Calculated properties

The B–Mg complex (B_N–Mg_B) in h-BN (#194) (at the measured lattice, charge 0, spin 1/2, about C1 symmetry, nucleus: Mg with 3 N at 1.92 to 2.15 Å, part of the defect, 2.28 Å from the atom with the most spin) was studied in HSE, where its quadrupole coupling eQVzz/h of ²⁵Mg equals 19.9 MHz, its field-gradient asymmetry η equals 0.04, its net spin on the atom (in its Voronoi cell) equals 0.074 electrons, its net s spin on the atom (in its PAW sphere) equals 0.008 electrons, its net p spin on the atom (in its PAW sphere) equals 0.010 electrons and its net d spin on the atom (in its PAW sphere) equals 0.003 electrons.
Within r²SCAN+rVV10//rev-vdW-DF2, the elementary step Si₂H₆(ads) + Cl(ads) → SiH₃SiH₂(ads) + HCl(ads) on C54-TiSi₂(131) (Si/Ti termination, axes a < b < c) (remark: the same calculation in rev-vdW-DF2 missed its lab check; only an estimate, as no saddle converged; a reactant or product has no intact minimum) is found to have an activation barrier from the separately adsorbed reactants of 2.33 eV.
Au on the Si site in IrSi (#62) was studied in PBEsol on r²SCAN geometries (remark: not checked against measurements), where its solution energy (against bulk Au and bulk Si) equals 3.32 eV.
The reaction Ge-Ge + H2S → Ge-SH + H-Ge of one molecule with one Ge-Ge bond in GeSe glass (one bond selected for low TS energy, r = 2.6 Å, CN(attacked Ge) = 2 Se + 1 Ge, CN(leaving Ge) = 2 Se + 2 Ge, angles to the bond at the leaving atom 103°, 110° and 127°) was studied in r²SCAN+rVV10 (remark: a learned potential made the glass; other bonds change too; includes a lasting rearrangement of the glass), where its zero-point correction to the transition-state energy (relative to the free gas and the empty glass) equals -0.02 eV and its zero-point correction to the reaction energy (from the free gas and the empty glass) equals 0.05 eV.